Computed values

CaPdMnGe2 in I-4m2 | HSE06 | calculated band gap Eg 0.00 eV
Y4Sc3InN8 in R3m, neutral Sc vacancy (site 3 of 3), 48 atoms per supercell | r2SCAN (remark: doubtful: the moment doesn't fit the electron count, so bands are partly filled on this k-mesh) | calculated widest band gap in the vicinity of the Fermi level 0.801 eV | calculated E_LUMO − E_HOMO 0.000 eV
Mg2La3In in C2/m, Hg dopant on an In site, sublattice concentration 1/4 | HSE06 | substitution energy 0.19 eV
LaPtInGa2 in P4/nmm | HSE06 (remark: doubtful: it includes the strain energy of another functional's geometry) | heat of formation -0.90 eV/atom
PtAl4Si in R-3m | MACE-MPA-0 (machine-learned potential) | heat of formation -0.46 eV/atom
Sc2AsS in R-3m, Mo dopant on a Sc site, sublattice concentration 1/14 | OFR2 (remark: doubtful: it includes the strain energy of another functional's geometry) | substitution energy 3.78 eV
Ag2In3 in P4/mbm | vdW-DF-cx (remark: doubtful: it includes the strain energy of another functional's geometry) | heat of formation 0.05 eV/atom
double perovskite La2CoPtO6 | N12 (remark: doubtful: it includes the strain energy of another functional's geometry) | heat of formation -2.07 eV/atom